DFT results

Calculations on ordered ZnS0.5Se0.5 [#8] with PBEsol yield a formation enthalpy of -0.74 eV atom⁻¹. With PET-OMat-S (machine-learned potential), we obtain for LiVSSe [#8] a formation enthalpy of -0.98 eV atom⁻¹. With PBEsol, we obtain for AuCu5Sn6 [#164] a formation enthalpy of -0.10 eV atom⁻¹. Calculations on NiFe7N2 [#123] with SevenNet-l3i5 (machine-learned potential) yield a formation enthalpy of -0.07 eV atom⁻¹.